Simulation summary

| crystal | system | method | remark | result |
|---|---|---|---|---|
| gaseous Ag(OH) | name: hydroxosilver | PBE0-D3(BJ)//ωB97X-D3(BJ) | not checked against measurements | vertical IP 9.07 eV; adiabatic ionization energy (AIE) 8.85 eV; vertical electron affinity EA_v 1.07 eV; EA (adiabatic) 1.15 eV; VDE (anion) 1.22 eV |
| the gas-phase dissociative electron attachment e⁻ + BHF → BH + F⁻ | - | B2GP-PLYP-D3(BJ)//ωB97X-D3(BJ) | not checked against measurements | thermochemical threshold at 0 K 3.08 eV |
| amorphous InGaZnO_x (In/Ga/Zn molar ratio 4/2/3) | O atom (bonded to 1 In, 1 Ga and 1 Zn; 3.80 Å from the defect) at interstitial H (charge -1; as H on metal; nearest metals In at 2.0 Å, In at 2.0 Å, In at 2.3 Å, Zn at 3.0 Å and Zn at 3.0 Å) | r2SCAN | such values missed their lab check; a learned potential made the glass; usually not the lowest form at this charge; includes a lasting rearrangement of the glass | nuclear quadrupole coupling constant C_Q of ¹⁷O 4.59 MHz; EFG asymmetry parameter η 0.88 |
| amorphous SiO$_2$ surface model (OH coverage = 4.1 nm⁻²) | band of the O-H stretch of OH bonded to Si (one mode per cell) at the reacting site before the step O-H* + SiMe3(OEt) → O-SiMe3* + EtOH, A$_{cell}$ = 1.5 nm² | PBEsol | one small patch, and a learned potential made the glass | mean bond length ⟨r⟩ of the stretching bonds 0.971 Å |
| melt-quenched amorphous InGaZnO$_4$ (quench rate 3 K/ps) | Ga atom (bonded to 4 O at 1.80 to 1.87 Å), defect-free quenched configuration #5 | HSE06 on r²SCAN geometries | such values missed their lab check; a learned potential made the glass | ⁷¹Ga quadrupolar coupling constant C_Q 18.1 MHz |
| GaEt3 adsorbed on bare wurtzite ZnO(10-10) | molecular adsorbate, areal density 0.75 nm⁻² | HSE06-D3//r²SCAN+rVV10 | not checked against measurements | adsorbate binding energy E$_b$ (more negative = stronger binding) -2.17 eV |
| hydroxylated monoclinic HfO2(-111), with 2.3 terminal OH and 2.3 bridging OH per nm² | O atom (bonded to H and P; donating an H bond to O; O-P 1.56 Å) of intact adsorbed BuPO3H2, coverage 0.76 per nm² | PBEsol ΔSCF on r²SCAN+rVV10 geometries | its lab check passed, but had no case like this; at best metastable, as a reacted form is lower | O 1s core ionization energy (relative to the vacuum level of the surface with no adsorbate, calibrated using one experimental peak) 537.79 eV; O 1s BE shift from the substrate signal 2.44 eV |
| 0.25 ML O(hcp)/Ru(0001)-(2×2) | surface Ru atom (bonded to H and 9 Ru, and to C of the adsorbate; 1.0 Å below the adsorbate-free surface's top heavy atom) beside the adsorbed product of the step Ru(dmbd)(CO)3 → C9H9O3Ru* + H* (Ru(dmbd)(CO)3 dissociates at a C-H bond of one of the diene's methyls; dmbd = 2,3-dimethylbutadiene), coverage 0.99 × 10¹⁴ cm⁻² | r²SCAN+rVV10 | the product may have lower forms | internuclear distance of the ruthenium-hydrogen bond 1.81 Å; smallest bond length d(Ru–Ru) 2.65 Å; longest Ru–Ru bond 2.80 Å; length of the Ru-C bond to the adsorbed species 2.26 Å |
| OH-covered Cu$_2$O(100) (5.6 bridging OH per nm²), a model for native Cu oxide | reaction [C4H9O3P]H* + Hf(NMe2)4 → [C4H9O3P]Hf(NMe2)3* + HNMe2 (Hf(NMe2)4 = tetrakis(dimethylamido)hafnium) at a full inhibitor layer of butylphosphonic acid (bound by BuPO3H2 + OH* → PC4H10O3* + H2O; 5.6 per nm²), less one molecule per cell,, slab cell with a surface area of 1.43 nm² | rev-vdW-DF2//r²SCAN+rVV10 | not checked against measurements; a higher saddle may lie on the way; a surface atom is drawn up, over an unknown barrier; includes a rearrangement of the surface; the reference layer relaxed to a lower form; the top may be a constrained point on the way into the layer | transition-state level, with the zero of energy at the separated reactants 1.92 eV |
| gas-phase reaction WOCl3 → WOCl2 + Cl | - | ωB97M-V//PBE0-D3(BJ) | a ground state's spin is unsure | ΔH$_r$(T = 298 K) 358.9 kJ mol⁻¹ |
| amorphous Si4O5N2 | reaction Si-O + H2O → Si-OH + H-O of one molecule with one Si-O bond, at one 1.62 Å bond picked as typical, with the attacked Si bonded to 3 O and 1 N, and the leaving O to 2 Si at an angle of 124° to the bond | r²SCAN+rVV10 | not checked against measurements; a learned potential made the glass | energy of the molecular precursor state relative to the gas-phase molecule plus the empty glass -0.55 eV |
| Ga$_2$O$_3$ (amorphous) | Ga atom (bonded to 5 O; 3.16 Å from the defect) at an O vacancy holding one H (charge -1; as H on metal; the missing O was bonded to 3 Ga; nearest metals Ga at 1.6 Å, Ga at 1.6 Å, Ga at 2.1 Å, Ga at 3.3 Å and Ga at 3.4 Å) | LAK on r²SCAN geometries | such values missed their lab check; a learned potential made the glass; metals trap two of the electrons, and in HSE06 such forms are almost never as stable as charge +1 | ⁷¹Ga quadrupolar coupling constant C_Q 20.2 MHz |